DFT results

BiO6Sr3 (R-3) by SCAN → DOS within ~0.2 eV of EF 1.187 states/eV per atom
S2Se2SnZr (P-4), (110) biaxial strain, ε∥ = +2.4%, ε⊥ = 0 by vdW-DF-C09 (remark: doubtful: it relaxed to a cell whose proportions differ from the given one's by over 8%) → elastic strain energy 5.598 meV per atom, ⟨σ∥⟩ (tension positive) 1.270 GPa